When orthorhombic Ga3O3N (space group Imm2, No. 44) is calculated with HSE, the theoretical least direct gap is 2.38 eV and the theoretical band gap with spin-orbit coupling is 2.38 eV.

When orthorhombic NbPr3O7 (space group Cmcm, No. 63) is calculated with HSE (remark: 4f levels left out), the theoretical least direct gap is 4.32 eV and the theoretical band gap with spin-orbit coupling is 4.29 eV.

When monoclinic Cd2HgTe3 (space group Cc, No. 9) is calculated with HSE, the theoretical least direct gap is 1.01 eV and the theoretical band gap with spin-orbit coupling is 0.71 eV.

We ran HSE on tetragonal ordered Hg0.75Cd0.25S (space group I-42m, No. 121) and found that its theoretical least direct gap is 0.82 eV and its theoretical band gap with spin-orbit coupling is 0.80 eV.